First-principles data

- amorphous Al2O3 with 7.2 OH/nm², reaction Ru(tmm)(CO)3 → Ru(tmm)(CO)2* + CO (Ru(tmm)(CO)3 = tricarbonyl(trimethylenemethane)ruthenium) at a full inhibitor layer of acetylacetone (enol) (bound by Hacac + OH* → C5H7O2* + H2O; 3.6 per nm²), less one molecule per cell,, 1.11 nm² cell, gas at 10 Pa: transition-state theory on HSE06-D3(BJ)//r2SCAN+rVV10 (remark: not checked against measurements; an unconfirmed saddle; one patch of a glass that a learned potential made; the slab has a lower form; with estimated vibrations) log10 of the rate constant of the reaction from the adsorbed state in s⁻¹ (250 °C) -8.4
- gas-phase reaction SiH3(CH2tBu) → SiH2 + neopentane: ωB97M(2)//PBE0-D3(BJ) reaction enthalpy at 298 K 217.2 kJ/mol
- Mo in place of one Al atom 2.4 Å below the Al(111) surface: r2SCAN+rVV10 on rescaled rev-vdW-DF2 geometries (remark: the same calculation in rev-vdW-DF2 missed its lab check on pure metals) substitution energy (Mo taken from solid Mo, Al returned to solid Al) -0.61 eV, segregation energy (from the like site 4.7 Å deep, negative if this site is favored) 0.39 eV
- amorphous gallium-zinc oxide (1:2 Ga:Zn), O atom (bonded to 2 Ga and 1 Zn; 2.66 Å from the defect) at interstitial H (charge +1; as a hydroxyl; nearest metals Ga at 2.4 Å, Zn at 2.4 Å, Zn at 2.4 Å, Zn at 2.7 Å and Zn at 2.9 Å): HSE06 on r2SCAN geometries (remark: such values missed their lab check; a learned potential made the glass; includes a lasting rearrangement of the glass) quadrupole coupling C_Q of ¹⁷O 6.06 MHz
- interstitial H near the interface of amorphous SiO2 on amorphous InGaZnO4 (model 2), 0.1 Å into the amorphous InGaZnO4 from interface 1, bonded to 1 O at charge +1, bonded to 1 In + 1 Zn at charge -1, Fermi level at the VBM of amorphous InGaZnO4, against H2 molecules: HSE06 hybrid DFT (remark: one site in one model; not checked against measurements) formation energy (charge +1) -3.23 eV, formation energy (charge -1) 3.29 eV
- solid Ti(C11H21Si2)(C5H4SiMe3)Cl2 (C11H21Si2 has SMILES C[Si](C)(C)c1cc[c-]([Si](C)(C)C)c1, C5H4SiMe3 has SMILES C[Si](C)(C)c1cc[cH-]c1), molecular crystal, space group P21/c, 4 formula units per primitive cell: rev-vdW-DF2 (remark: this method missed its lab check on differences between like compounds; this functional's sublimation energies depend on the pseudopotentials) static sublimation energy (no vibrations) 155.6 kJ/mol, sublimation enthalpy at 298 K (estimated as the static energy minus 2RT) 150.6 kJ/mol, energy to separate the crystal into unrelaxed molecules 166.6 kJ/mol, energy change of a free molecule on relaxing from its shape in the crystal -11.0 kJ/mol
- HfF4(100) surface with one added formula unit of HfF4, ligand transfer F* + Si(CH3)4 → CH3* + SiF(CH3)3, which hands CH3 to the added Hf atom (originally bonded to 6 F), 1.52 nm² cell: HSE06-D3(BJ)//r2SCAN+rVV10 (remark: not checked against measurements) adsorption energy before reaction (negative if bound) -0.49 eV, reaction energy (from the separated reactants to the separated products) 0.71 eV, reaction energy (from the separated reactants to the adsorbed products, before desorption) -0.27 eV, desorption energy of the gaseous product 0.98 eV
- m-Hf0.5Zr0.5O2 (010) slab in vacuum (P21/c, 6 cation layers), Hf and Zr in alternate planes, with 3 H2O taken up on each face per 27 Å² cell: LDA on r2SCAN+rVV10 geometries (remark: not checked against measurements; some molecules are loosely bound and turn easily; sensitive to the arrangement of H) magnitude of the difference between its faces' vacuum levels 0.08 eV